Calculated properties

[HSE12s] D022 NbPd3 (I4/mmm), Sr substituting for Nb, 1 in 9: density of states within about 0.4 eV of the Fermi level = 0.343 states/eV per atom
[SevenNet-0 (machine-learned potential)] AlInSc4N6 (Pmm2, No. 25), antimony incorporated on the nitrogen sublattice (site 1 of 6), 1 in 24: substitution energy = 6.37 eV
[DFT-LDA] SnIn2SrO6 (R-3, No. 148), (11-20) facet, 11.1 Å film: electron affinity = 5.02 eV
[HSE] ZnCaBa (C2/m, No. 12), (110) facet, 8.5 Å film: density of states within about 0.2 eV of the Fermi level = 0.707 states/eV per atom
[HSE] Ti2NbZn3 (P4/mmm), (110) surface, 7.9 Å film: computed band gap = 0.00 eV
[HSE] Zr2Hf2N3 (P-1, No. 2), neutral nitrogen vacancy defect (next to 3 Hf and 3 Zr), 28-atom cell, from the pure elements (remark: doubtful: it includes the strain energy of another functional's geometry): defect formation energy = 3.59 eV
[optB88-vdW] GeSi4C2 (Cm, No. 8), neutral silicon vacancy defect (site 7 of 8), 42-atom cell: density of states within about 0.4 eV of the Fermi level = 0.166 states/eV per atom
[r²SCAN] Ni3CaSi2 (P6/mmm, No. 191), neutral silicon vacancy defect, 36-atom cell: density of states within about 0.4 eV of the Fermi level = 0.513 states/eV per atom